Calculated properties

When one impact of a neutral 25 eV Xe atom on (100)-oriented Si slab with a 2×1 reconstruction and every dimer atom singly terminated by Cl (normal incidence, b = 1.91 Å and 0.14 Å to Si atoms at 1.2 Å and 2.5 Å below the top respectively, T_s = 0 K, depth counted from the highest atom of the host, positive below) is calculated with r2SCAN molecular dynamics (remark: one trajectory, not a mean), the projectile's kinetic energy 576.7 fs into the simulation is 0.11 eV.